Crystal; Theory; Electrons per atom (filled shells, Fe 3d); Band centre from the valence band top (filled shells, Fe 3d) [eV]; Electrons per atom (filled shells, Ta 5d); Band centre from the valence band top (filled shells, Ta 5d) [eV]; Electrons per atom (filled shells, Al 3p); Band centre from the valence band top (filled shells, Al 3p) [eV]
L21 AlTaFe2; r²SCAN; 7.0; -1.68; 4.0; -2.95; 2.5; -3.45